DFT results

InGaPAs (space group P2221), substitutional Sb on the As site, on 1 of 8 sublattice sites | PET-OMat-S (machine-learned potential) | substitution energy 0.6 eV
Mg2HgZnS4 (space group I-42m), (100) surface, 11.3 Å film | WC | ionization energy 5.4 eV
hexagonal magnesium boronitride, substitutional Mn on the Mg site (3-fold site), on 1 of 24 sublattice sites | PBEsol (remark: doubtful: the moment doesn't fit the electron count, so bands are partly filled on this k-mesh) | net spin moment of the cell 4.834 μB | largest spin moment on one atom 3.713 μB
ZrSnSe4 (space group P2/c), sheet, 1 monolayer | vdW-DF2 | cleavage energy 0.2 J/m2